crystal & symmetry & case & functional & result \\
\hline
TiC (titanium carbide) & Fm$\bar{3}$m, No. 225 & interstitial S ($\mathrm{S_{i}}$), most stable site, S takes a site of C and pushes that atom out, S next to 6 Ti, host C displaced off the lattice sites & DFT (r2SCAN) & shortest S-Ti distance 2.31 Å; distance of S from the nearest ideal C site (a vacated one) 0.04 Å \\
TiAl$_3$ (titanium trialuminide) & I4/mmm, No. 139 & interstitial S ($\mathrm{S_{i}}$), most stable site, S next to 2 Ti and 4 Al & DFT (r2SCAN) & shortest S-Ti distance 2.18 Å; shortest S-Al distance 2.24 Å; distance of S from the nearest ideal Ti site 1.91 Å \\